When ZnBe<sub>4</sub>O<sub>5</sub> in P2<sub>1</sub>, monoclinic (bands: hse06, direction: fastest, kelvin: 600, field: 100, length: 50, deformation: 0.5) is calculated with ensemble Monte Carlo (on r2SCAN's valleys corrected by HSE06, with an input set by hand) (remark: with an input chosen by hand), the peak drift velocity v<sub>p</sub> of electrons at 600 K is 2.06 10⁷ cm/s, the electric field to reach 90% of the maximum electron drift velocity at 600 K is 1000 kV/cm, the electron drift velocity at 100 kV/cm and 600 K is 0.41 10⁷ cm/s, the ensemble-averaged electron energy at a field of 100 kV/cm and a lattice temperature of 600 K is 0.085 eV, the transient electron drift velocity averaged over the initial 50 nm at 100 kV/cm and 600 K is 0.40 10⁷ cm/s and the electron drift mobility in the field direction from Monte Carlo simulation at 600 K is 46 cm2/V·s. When BeSiP2 in I-42d (bands: hse06, direction: fastest, kelvin: 600, field: 100, length: 50) is calculated with ensemble Monte Carlo (on r2SCAN's valleys corrected by HSE06), the peak drift velocity v<sub>p</sub> of electrons at 600 K is 0.96 10⁷ cm/s, the electric field to reach 90% of the maximum electron drift velocity at 600 K is 93 kV/cm, the 600 K electron velocity roll-off from the peak field E<sub>p</sub> to 2E_p is 8 %, the electron drift velocity at 100 kV/cm and 600 K is 0.89 10⁷ cm/s, the ensemble-averaged electron energy at a field of 100 kV/cm and a lattice temperature of 600 K is 0.158 eV and the transient electron drift velocity averaged over the initial 50 nm at 100 kV/cm and 600 K is 0.90 10⁷ cm/s. When β-NaFeO2-type magnesium silicon nitride (bands: hse06, direction: fastest, kelvin: 600, field: 100, length: 50) is calculated with ensemble Monte Carlo (on r2SCAN's valleys corrected by HSE06), the peak drift velocity v<sub>p</sub> of electrons at 600 K is 1.78 10⁷ cm/s, the electric field to reach 90% of the maximum electron drift velocity at 600 K is 360 kV/cm, the field of maximum electron drift velocity E<sub>peak</sub> (T = 600 K) is 520 kV/cm, the 600 K electron velocity roll-off from the peak field E<sub>p</sub> to 2E_p is 35 %, the electron drift velocity at 100 kV/cm and 600 K is 0.72 10⁷ cm/s and the ensemble-averaged electron energy at a field of 100 kV/cm and a lattice temperature of 600 K is 0.091 eV. We ran ensemble Monte Carlo (on r2SCAN's valleys corrected by HSE06) on Zn<sub>3</sub>(PO<sub>4</sub>)<sub>2</sub> (zinc phosphate) in C2, monoclinic (bands: hse06, direction: fastest, kelvin: 600, field: 100, length: 50) and found that its peak drift velocity v<sub>p</sub> of electrons at 600 K is 1.55 10⁷ cm/s, its electric field to reach 90% of the maximum electron drift velocity at 600 K is 840 kV/cm, its electron drift velocity at 100 kV/cm and 600 K is 0.20 10⁷ cm/s, its ensemble-averaged electron energy at a field of 100 kV/cm and a lattice temperature of 600 K is 0.083 eV, its transient electron drift velocity averaged over the initial 50 nm at 100 kV/cm and 600 K is 0.19 10⁷ cm/s and its electron drift mobility in the field direction from Monte Carlo simulation at 600 K is 20 cm2/V·s.